Calculated properties

- cubic RhSi [P2<sub>1</sub>3], B20 structure, tensile strain along [100] with all other stress components zero: DFT (PBEsol) (remark: not checked against measurements) engineering tensile strain at the peak stress 6.2 %
- tetragonal ordered Mg<sub>0.5</sub>Zn<sub>0.5</sub>Se [P-4m2], In substituting for Mg, alloy with an ordered atomic arrangement: HSE06 hybrid DFT distance from the In atom to its nearest neighbour, Se (charge +1) 2.57 Å, displacement of the In atom from the lattice site (charge +1) 0.00 Å
- HCHO(ad) → HCO(ad) + H(ad) on EtCp/Ir(111) (EtCp precoverage 1.9 × 10¹⁴ cm⁻²), surface cell area 1.61 nm²: RPBE//rev-vdW-DF2 (remark: any barrier to entering the layer is left out; the saddle is mainly another motion than the bond's breaking) energy of the transition state relative to the gas-phase reactant 0.18 eV
- CO2 adsorbed on Al-terminated Ni2Al3(10-11): detailed balance with unit sticking on rev-vdW-DF2 (remark: this method missed its lab check on binding energies) log10 of the desorption rate constant in s⁻¹ (200 °C) -3.2, log10 of the desorption rate constant in s⁻¹ (300 °C) 0.3, log10 of the desorption rate constant in s⁻¹ (400 °C) 2.7